First-principles data

Sc3AlN4 in Pm-3m
functional: DFT-HSE06
mean atomic volume: 11 Å3/atom

MgPbSn2Te4 in P2/m
functional: DFT-PBEsol
mean atomic volume: 31 Å3/atom

YCuTl5 in P4/mmm
functional: DFT (LDA)
mean atomic volume: 24 Å3/atom

CsRb2Au3As2 in R-3m
functional: DFT (LDA)
mean atomic volume: 27 Å3/atom

FeNO2F6 in Cmmm, 6 GPa
functional: HSE06+D3(BJ)
mean atomic volume: 11 Å3/atom

Ba3As2 in P-3m1
functional: N12
mean atomic volume: 37 Å3/atom

CsBiTe2 in R-3m
functional: DFT (LDA)
mean atomic volume: 39 Å3/atom

RbCdTlCl6 in P312
functional: PET-MAD-S 1.6 (machine-learned potential)
mean atomic volume: 33 Å3/atom

InGaAsSb in P4mm, biaxially strained by +1.5% in the (001) plane
functional: r²SCAN+SOC
mean atomic volume: 27 Å3/atom

Mg3CdAt8 in I-42m
functional: PET-MAD-S 1.6+D3(BJ) (machine-learned potential)
mean atomic volume: 42 Å3/atom

Pd2AuZn3 in P4/mmm, at 5 GPa
functional: DFT-r2SCAN
mean atomic volume: 14 Å3/atom

Ti3S3Se2Te in P3m1
functional: optPBE-vdW
mean atomic volume: 22 Å3/atom